Computed values

Formula, Case, Functional, Remark, Result
interstitial O in amorphous InGaZnO4, "at a site where it rests at charge 0 as a peroxide ion, with O bonded to Ga at 1.94 Å, In at 2.21 Å, and O bonded to In at 2.10 Å, Zn at 2.17 Å", DD-PBE0, "a learned potential made the glass; not checked against measurements, and a related check on crystals missed; a single hole may be bound too weakly; one site in one model", defect correlation energy U_eff -0.80 eV
V_O near the SiO₂/4H-SiC(11̄00) interface, "a-SiO₂ side, 0.3 Å from interface 2, site with 2 Si nearest neighbors", r²SCAN, one site in one model; the same calculation in HSE06 missed its lab check, effective U for charge state +1 -0.03 eV